Simulation summary

second intermediate in the aqueous cleavage of the Si-O bond of Si-OH at a corner of the cube Si8O12, whose other corners bear H (a cluster model of SiO2) by H3PO4, 3 further explicit waters, etchant at 1 mol/L, associative path; at this point: adduct | ωB97M-V/SMD//B3LYP-D4 | Si-O Wiberg bond order (bond to the leaving group): 0.37 | q_IAO(central Si): 1.89 e | IAO charge on the leaving O: -0.70 e
the reaction H2* → 2 H* on Si-terminated tetragonal WSi2(112) precovered with 12.1 Si per nm², 1.24 nm² cell | rev-vdW-DF2 (remark: the surface itself rearranges) | hydrogen–hydrogen distance in the transition structure (bond being broken): 1.18 Å | ν_imag of the transition state (magnitude, slab frozen): 945 cm^-1 | q_Bader(ads) at the TS: -0.67 e | zero-point energy correction to the forward activation energy: -0.04 eV
beta-Ga2O3 [C2/m], Pb on Ga's site, charge -1, on the Ga site with 6 O at 1.94 to 2.07 Å, atom: Pb with 6 O at 2.28 to 2.47 Å, part of the defect | r2SCAN meta-GGA | QTAIM atomic charge of Pb in the ground state: 1.41 e
gaseous SbH2(SMe), name: dihydrido(methanethiolato)antimony | binary-encounter-Bethe (BEB) theory on G0W0 levels//ωB97X-D3(BJ) (remark: not checked against measurements) | Maxwellian-averaged ionization rate coefficient at an electron temperature of 2 eV: 6.3e-16 m³/s | Maxwellian-averaged ionization rate coefficient at an electron temperature of 3 eV: 4.4e-15 m³/s | Maxwellian-averaged ionization rate coefficient at an electron temperature of 5 eV: 2.5e-14 m³/s | Maxwellian-averaged ionization rate coefficient at an electron temperature of 10 eV: 1.1e-13 m³/s
ligand substitution [Zr(OH)2(H2O)6]²⁺ + C3H6O3 ⇄ [Zr(C3H4O3)(H2O)6]²⁺ + 2 H2O in aqueous medium, ligand, in any protonation state: L-lactate | LC-ωPBE-D3(BJ)/SMD//B3LYP-D4 with no outer waters (remark: not checked against measurements, and ωB97M-V/SMD's mean absolute error on binding constants is 9.3 log units) | log K_eq at 25 °C: 7.0
AlN, hydrogen at an interstitial site neighboring a hafnium dopant on an aluminum site, most stable configuration of each charge state | HSE06 hybrid DFT (remark: not checked against measurements) | Fermi level above E_V at which the stable charge state changes between 0 and -1, for a hydrostatic volume change of -1.5%: 5.472 eV | Fermi level above E_V at which the stable charge state changes between 0 and -1, for a hydrostatic volume change of +1.5%: 5.381 eV | (0/-1) charge transition level above the VBM at -2% biaxial strain in the (001) plane: 5.572 eV | thermodynamic transition level (0/-1) relative to the valence band maximum, uniaxial stress along [100] giving -1% strain, energetically preferred orientation: 5.475 eV | thermodynamic transition level (0/-1) relative to the valence band maximum, uniaxial stress along [100] giving +1% strain, energetically preferred orientation: 5.397 eV
Hf/Cu(111) (single adatom) | RPBE (remark: the same calculation in r2SCAN+rVV10 missed its lab check on metal adatoms) | adatom adsorption energy E_ads (gas-phase atom as zero, negative if bound): -3.499 eV
shorted metal-ferroelectric-metal structure of Pca2_1 Hf0.5Zr0.5O2(001) with Ti-terminated TiN(111) as top and bottom electrodes, 8 cation planes thick, ordered alloy, rock-salt TiN strained to fit the film, abrupt single-domain model, polarization counted from cubic fluorite, with Nb in place of all the outermost cations and 1/2 O added for each outermost cation at its top interface, polarized toward the top interface | r2SCAN+rVV10 (remark: the same calculation in HSE06 missed its lab check) | Φ_n (P pointing away from the interface): 0.98 eV | electron barrier Φ_e at the interface with positive bound polarization charge: 1.33 eV | hole injection barrier at the electrode from which the polarization points away: 3.64 eV | hole SBH at the interface on the head side of the polarization vector: 3.28 eV
noncentrosymmetric orthorhombic Pca2₁ polymorph of ZrO2, (011) film at +3% in-plane biaxial strain, single-domain switching, polar and nonpolar (spacer) layers trading places | HSE06 on r2SCAN+rVV10 geometries (remark: not checked against measurements) | switching barrier E_b: 36.7 meV per formula unit
the reaction Ir(Me-amd)(CO)2* → Ir(Me-amd)(CO)* + CO* on Ir(111) precovered with 11.2 Al per nm², 1.61 nm² cell, Me-amd: N,N'-dimethylacetamidinate | rev-vdW-DF2 (remark: this method missed its lab check on clean surfaces' barriers; the surface itself rearranges; an adsorbed state may be short-lived; the barrier may be far too high, as the path may not begin at the reactant's lowest pose; the search may have missed a lower arrangement of the layer) | E_TS − E_IS, with the adsorbed reactant as initial state: 1.78 eV
α-cristobalite SiO2(101) with 4.9 single silanols per nm², N atom (in C6H18N3Zr; bonded to 2 H and Zr; accepting an H bond from O) of the adsorbed product of the step O-Zr(NEtMe)3* + NH3 → O-Zr(NH2)(NEtMe)2* + HNEtMe (earlier: Zr(NEtMe)4 binds at O-H and loses NEtMe as HNEtMe), coverage 0.61 per nm² | r2SCAN+rVV10 (remark: the product may have lower forms) | smallest bonded N–H distance: 1.01 Å | maximum N–H bond length: 1.02 Å | internuclear distance of the nitrogen-zirconium bond: 2.13 Å | H-bond distance as acceptor, measured to the H on the donor O: 1.65 Å | perpendicular height above the outermost heavy atom of the adsorbate-free substrate: 1.5 Å
Ta(NtBu)(NEt2)3 adsorbed on bare wurtzite ZnO(10-10), adsorbed as the whole molecule, 0.54 per square nanometre | r2SCAN+rVV10 | shortest adsorbate–surface Ta–O distance: 2.11 Å | shortest adsorbate–surface N–Zn distance: 1.99 Å | largest change in Ta–N bond distance upon adsorption: 0.321 Å | largest change in C–N bond distance upon adsorption: 0.039 Å
Al(Me-amd)Cl adsorbed on Al/Cu-terminated η2-CuAl(001) (axes b < c < a), Me-amd: N,N'-dimethylacetamidinate | r2SCAN+rVV10//rev-vdW-DF2 (remark: the same calculation in rev-vdW-DF2 missed its lab check) | energy of formation from Al(s), CH4(g), NH3(g), HCl(g) and H2(g): 0.56 eV
amorphous InGaZnO4 with 6.9 OH per nm², N atom (in C8H18N2W; bonded to C and W, and to Ga of the surface) of the adsorbed product of the step O-H* + O-W(NtBu)2(NMe2)* → (O)2W(NtBu)2* + HNMe2 (earlier: W(NtBu)2(NMe2)2 binds at O-H and loses NMe2 as HNMe2), coverage 0.86 per nm² | r2SCAN on r2SCAN+rVV10 geometries (remark: one small patch, and a learned potential made the glass; the surface is metastable, as it has a lower form; the product may have lower forms) | Q_Bader of N (ground state): -1.35 e | net Bader charge of the core-ionized nitrogen atom, core-hole charge included: -1.21 e | increase in the adsorbate's Bader electron population with the core hole (an overestimate of the charge transfer): 0.40
4H-SiC(0001), with one H on each top Si atom, etch step (*C)3Si• + Cl2(g) → (*C)3SiCl + Cl(g) (the dangling bond taking Cl from Cl2), 0.98 nm² cell | r2SCAN+rVV10 (remark: on the hexagonally stacked one of this polytype's two terraces; without the halogen atom's spin-orbit coupling) | zero-point energy correction to the reaction energy from separated reactants to separated products: 0.02 eV
an O vacancy with added 2 H near the interface of SiO2 on the polar faces of GaN, 2.5 Å into the amorphous SiO2 from interface 1, the Ga face, (0001), of GaN against SiO2 | r2SCAN meta-GGA (remark: one site in one model; the defect moves or rebonds away from this site; this method missed its lab check) | d(O-H), q = +2: 1.000 Å | O-H stretch harmonic vibrational frequency in the +2 charge state: 3137 cm^-1 | anharmonic O-H stretch vibration wavenumber, q = +2: 2814 cm^-1 | harmonic O–D stretching frequency, charge state +2: 2283 cm^-1 | anharmonic ν(O-D), q = +2: 2115 cm^-1
amorphous GeS2, reaction Ge-S + NH3 → Ge-NH2 + H-S of one molecule with one Ge-S bond, at one 2.14 Å bond picked for a low transition state, with the attacked Ge bonded to 3 S, and the leaving S to 2 Ge at an angle of 100° to the bond, at the transition state | r2SCAN+rVV10 (remark: a learned potential made the glass; the attacked bond doesn't fully break) | partial charge of the attacked germanium from Bader analysis: 1.55 e | QTAIM charge of the leaving S atom: -0.60 e | Bader charge on the N atom of the molecule: -1.34 e | AIM charge on the hydrogen atom being transferred: 0.31 e
the reaction Ru(C6H6)(tmm)* → Ru(CH2C(CH)CH2)(C6H6)* + H* on Ru(0001) precovered with 7.5 NH per nm², 1.59 nm² cell, tmm: trimethylenemethane | rev-vdW-DF2 (remark: this method missed its lab check on clean surfaces' barriers; the layer has a lower arrangement that the search missed; any barrier to entering the layer is left out) | apparent activation barrier, referenced to the gas-phase reactant: -0.14 eV
amorphous InZnO_x (In/Zn = 2/1), In atom (bonded to 5 O; 3.74 Å from the defect) at an O vacancy holding two H (charge 0; as two H on metals; the missing O was bonded to 1 In and 2 Zn; nearest metals Zn at 2.0 Å, In at 2.1 Å, Zn at 2.3 Å, In at 3.4 Å and In at 3.4 Å) | LAK on r2SCAN geometries (remark: such values missed their lab check, which had only other elements; a learned potential made the glass) | ¹¹⁵In quadrupolar coupling constant C_Q: -251 MHz
AlAs (F-43m) with C replacing 3.12% of the As atoms (6.8×10²⁰ cm⁻³), periodically doped with neutral impurities, r2SCAN cell parameters from before doping, excluding SOC | TASK on r2SCAN geometries (remark: not checked against measurements) | band velocity at the Fermi surface normalized to the undoped band's (corrected for the dopant array's band folding): 0.98 | unfolded spectral weight at the Fermi level: 93 % | relative C weight in the band's Fermi-surface states: 1.1 % | pre-doping band weight on the replaced atom at E_F: 2.6 %
bare a-Al2O3 surface, one impact of a neutral 25 eV Ar atom, at normal incidence, lateral offsets 0.83 Å from O (1.5 Å down from the top) and 1.21 Å from Al (1.9 Å down from the top), surface at 0 K | r2SCAN molecular dynamics (remark: one trajectory, not a mean; a learned potential made the glass) | kinetic energy of the remaining atoms at the end of the simulation (266 fs): 6.39 eV | potential energy change at the end of the simulation (266 fs): 8.72 eV | energy transferred to the surrounding solid, modelled by damping, over the full 266 fs trajectory: 7.39 eV
amorphous multicomponent oxide with In, Ga and Zn cations in a mole ratio of 2:3:1, O atom (bonded to 1 In and 2 Ga; 2.99 Å from the defect) at interstitial H (charge -1; as H on metal; nearest metals Ga at 1.7 Å, Zn at 1.7 Å, Ga at 2.5 Å, In at 3.5 Å and In at 3.6 Å) | LAK on r2SCAN geometries (remark: such values missed their lab check; a learned potential made the glass; usually not the lowest form at this charge; includes a lasting rearrangement of the glass; the sign means little, as η is near 1) | nuclear quadrupole coupling constant C_Q of ¹⁷O: 3.93 MHz
H2O2(ads) → OOH(ads) + H(ads) on MeCp-covered Rh(111) (1.9 MeCp/nm²), supercell area of 1.57 nm² | optB88-vdW//rev-vdW-DF2 (remark: the same calculation in rev-vdW-DF2 missed its lab check on clean surfaces' barriers; the clean surface's value is doubtful; the clean surface's cell may differ in width) | transition-state energy relative to that on the clean surface, both referenced to the gas phase: -0.08 eV
the bcc Mo(001) / 45.3 O atoms per nm² / bcc Mo(001) junction, listed from the bottom up, close-packed rows parallel | PBEsol + Landauer transport (remark: the same calculation in r2SCAN missed its lab check on sharp joins of pure metals; an idealized interface; its magnetic state is unsure; a lower structure may exist) | specific resistance: 10.7 fΩ m² | electron reflection coefficient R (mean): 93.2 % | Landauer conductance per unit area: 0.08726 ×10¹⁵ S/m²